crystal  space group  method  n_r2SCAN  birefringence Δn (r2SCAN)
KHgAu(CN)3  C2/m  r²SCAN, on the structure from r²SCAN+rVV10, of the electrons alone, at long wavelengths  1.838  0.114